{"formula": "ScPb2TaO6", "sg": "Amm2", "xc": "PET-OMat-S (machine-learned potential)", "lowest ω_opt(Γ) (< 0 if imaginary) [cm-1]": 44.03}
{"formula": "tetragonal ordered Sc0.5In0.5N", "sg": "P4/mmm", "case": "at 4.5 gigapascals", "xc": "SevenNet-0 (machine-learned potential)", "lowest ω_opt(Γ) (< 0 if imaginary) [cm-1]": 153.2}
{"formula": "tetragonal ordered Cs0.5Rb0.5F", "sg": "P4/mmm", "xc": "PBEsol", "lowest ω_opt(Γ) (< 0 if imaginary) [cm-1]": -33.77, "mean electronic dielectric constant ε∞": 2.562, "mean long-wavelength refractive index": 1.601, "extraordinary minus ordinary refractive index": 0.009}
{"formula": "trigonal ordered In0.5Ga0.5Sb", "sg": "P3m1", "case": "uniaxial strain ε = -3% along [11-20]", "xc": "PBEsol", "lowest ω_opt(Γ) (< 0 if imaginary) [cm-1]": 26.58}
{"formula": "orthorhombic ordered MgS0.5Se0.5", "sg": "Pmn21", "xc": "PBE", "lowest ω_opt(Γ) (< 0 if imaginary) [cm-1]": 66.85}
{"formula": "trigonal HgMg3S3Se", "sg": "P3m1", "xc": "PBEsol", "lowest ω_opt(Γ) (< 0 if imaginary) [cm-1]": 30.62}
{"formula": "Zr4CAs4", "sg": "I4/mmm", "xc": "PBEsol", "lowest ω_opt(Γ) (< 0 if imaginary) [cm-1]": -57.92}
{"formula": "monoclinic RbBiO2", "sg": "C2/c", "xc": "AM05", "lowest ω_opt(Γ) (< 0 if imaginary) [cm-1]": 60.71}
{"formula": "ScYN2", "sg": "R-3m", "xc": "r²SCAN", "lowest ω_opt(Γ) (< 0 if imaginary) [cm-1]": 121.6}
{"formula": "cubic AlN", "sg": "F-43m", "case": "uniaxial strain ε = -1% along [001]", "experiment": "unstrained AlN (wurtzite, P63mc): refractive index 2.2 (300 K); unstrained AlN (zinc blende, F-43m): electronic permittivity 4.2", "xc": "PBE", "lowest ω_opt(Γ) (< 0 if imaginary) [cm-1]": 635.7, "mean electronic dielectric constant ε∞": 4.613, "mean long-wavelength refractive index": 2.148, "extraordinary minus ordinary refractive index": 0.003}
{"formula": "trigonal Li2ZrN2", "sg": "P-3m1", "xc": "MS2", "lowest ω_opt(Γ) (< 0 if imaginary) [cm-1]": 193.7}
{"formula": "trigonal In3Ga3P4Sb2", "sg": "P3m1", "xc": "PET-OMat-S (machine-learned potential)", "lowest ω_opt(Γ) (< 0 if imaginary) [cm-1]": 25.89}
{"formula": "Zn2SSe", "sg": "P3m1", "xc": "SevenNet-0 (machine-learned potential)", "lowest ω_opt(Γ) (< 0 if imaginary) [cm-1]": 67.56}
{"formula": "tetragonal Ge2ZrTiO6", "sg": "P4mm", "xc": "PBEsol", "lowest ω_opt(Γ) (< 0 if imaginary) [cm-1]": -187.6, "mean electronic dielectric constant ε∞": 6.179, "mean long-wavelength refractive index": 2.486, "extraordinary minus ordinary refractive index": -0.079}
{"formula": "tetragonal SrCaFe2Bi4", "sg": "P4mm", "xc": "SevenNet-0 (machine-learned potential)", "remark": "not the ground state", "lowest ω_opt(Γ) (< 0 if imaginary) [cm-1]": -59.60}
{"formula": "orthorhombic ordered AlAs0.75Sb0.25", "sg": "Pmm2", "xc": "LAK", "lowest ω_opt(Γ) (< 0 if imaginary) [cm-1]": 77.15}
{"formula": "rhombohedral PbZnSeTe", "sg": "R3m", "xc": "PBE", "lowest ω_opt(Γ) (< 0 if imaginary) [cm-1]": 25.43, "mean electronic dielectric constant ε∞": 8.635, "mean long-wavelength refractive index": 2.939}
{"formula": "AlB2-type ZrB2", "sg": "P6/mmm", "case": "ε_biax = -3.6% in the (0001) plane", "xc": "PBE", "lowest ω_opt(Γ) (< 0 if imaginary) [cm-1]": 463.3}
{"formula": "tetragonal ScBiAl2O6", "sg": "P4/mmm", "xc": "MACE-MPA-0 (machine-learned potential)", "lowest ω_opt(Γ) (< 0 if imaginary) [cm-1]": -287.2}
{"formula": "trigonal ScAlB2N4", "sg": "P3m1", "case": "lattice parameters set to GaAlB2N4 values", "xc": "PBEsol", "lowest ω_opt(Γ) (< 0 if imaginary) [cm-1]": -82.33, "mean electronic dielectric constant ε∞": 6.506, "mean long-wavelength refractive index": 2.551}
{"formula": "trigonal ordered In0.5Al0.5Bi", "sg": "P3m1", "xc": "PBE+D3(BJ)", "lowest ω_opt(Γ) (< 0 if imaginary) [cm-1]": 18.84}
{"formula": "triclinic Sn2Si4CGe5", "sg": "P1", "xc": "PET-OMAD-S (machine-learned potential)", "lowest ω_opt(Γ) (< 0 if imaginary) [cm-1]": 37.95}
{"formula": "hexagonal ZnLa2P2Te", "sg": "P-6m2", "xc": "PBE", "lowest ω_opt(Γ) (< 0 if imaginary) [cm-1]": 36.07, "mean electronic dielectric constant ε∞": 8.229}
{"formula": "trigonal Cu2Al3", "sg": "P-3m1", "case": "+1.6% (0001) biaxial strain, out-of-plane dimension fixed", "xc": "PET-OMat-S (machine-learned potential)", "lowest ω_opt(Γ) (< 0 if imaginary) [cm-1]": 101.9}